Crystal & Symmetry & System & Theory & Result \\
\hline
FePt₄Pd & P4/mmm & (110) surface plane, film 3.9 angstroms in thickness & PBEsol & mean nearest-neighbour distance 2.618 Å; film thickness (nucleus to nucleus) 1.949 Å; shortest interatomic distance d_min 2.566 Å \\
GaAl2As3 & Pmn21 & (100) surface, 6.0 Å film & HSE06 & mean nearest-neighbour distance 2.442 Å; film thickness (nucleus to nucleus) 4.482 Å; shortest interatomic distance d_min 2.424 Å \\
BaCu2Se2 & Pnma & (001) surface, 5.3 Å film & PBEsol & mean nearest-neighbour distance 2.529 Å; film thickness (nucleus to nucleus) 3.186 Å; shortest interatomic distance d_min 2.408 Å \\
Ba2AgSi & - & (11-20) film, about 9 Å thick (on the ordered crystal's own axes), with Au for the outermost Ag & PBEsol & mean nearest-neighbour distance 2.862 Å; z_max − z_min of the atomic positions 6.900 Å; distance from a substituted site to the nearest host atom in the film 2.463 Å \\
Pd5Au4Bi & P4/mmm & (110) surface, 9.5 Å film & r2SCAN & mean nearest-neighbour distance 2.754 Å; film thickness (nucleus to nucleus) 8.013 Å; shortest interatomic distance d_min 2.729 Å \\
Zn₃SeTe₂ & Cc & (010) surface plane, film 12.6 angstroms in thickness & HSE06 & mean nearest-neighbour distance 2.506 Å; film thickness (nucleus to nucleus) 11.04 Å; shortest interatomic distance d_min 2.406 Å \\
TaRuCo & P63/mmc & (10-10) surface, 7.3 Å film & PBEsol & mean nearest-neighbour distance 2.404 Å; film thickness (nucleus to nucleus) 5.913 Å; shortest interatomic distance d_min 2.259 Å \\
yttrium tribromide & R3̄ & atomically thin sheet, 4-layer-thick film & r2SCAN+D3(BJ) & mean nearest-neighbour distance 2.796 Å; z_max − z_min of the atomic positions 22.23 Å; mean interlayer distance 6.345 Å \\
CSi₇ & C2/m & (100) surface plane, film 11.2 angstroms in thickness & r2SCAN & mean nearest-neighbour distance 2.093 Å; film thickness (nucleus to nucleus) 8.145 Å; shortest interatomic distance d_min 1.856 Å \\
Ir3B2 & Fdd2 & (010) surface, 6.0 Å film & r2SCAN & mean nearest-neighbour distance 2.067 Å; film thickness (nucleus to nucleus) 4.902 Å; shortest interatomic distance d_min 2.056 Å \\
Co₄Ni₅ & I4/mmm & (100) surface plane, film 11.0 angstroms in thickness & r2SCAN & mean nearest-neighbour distance 2.397 Å; film thickness (nucleus to nucleus) 9.728 Å; shortest interatomic distance d_min 2.307 Å \\
ScPtAgZn & - & (110)-oriented film, t ≈ 9 Å, outermost Ag atoms replaced with Au & PBEsol & mean nearest-neighbour distance 2.622 Å; z_max − z_min of the atomic positions 7.926 Å; distance from a substituted site to the nearest host atom in the film 2.665 Å \\